Simulation summary

Q: What does HSE06 on r²SCAN geometries give for an O atom (bonded to 2 In and 1 Ga; 2.92 Å from the defect) at an O vacancy holding one H (charge -1; as H on metal; the missing O was bonded to 2 Ga and 2 Zn; nearest metals Ga at 1.8 Å, Zn at 2.5 Å, Ga at 2.9 Å, In at 3.3 Å and Zn at 3.5 Å) in low-density a-InGaZnO4 (ρ = 5.24 g/cm³) (remark: such values missed their lab check; a learned potential made the glass; it may ionize in a larger cell; metals trap two of the electrons, and in HSE06 such forms are almost never as stable as charge +1; includes a lasting rearrangement of the glass; the sign means little, as η is near 1)?
A: The C_Q(¹⁷O) is -3.85 MHz.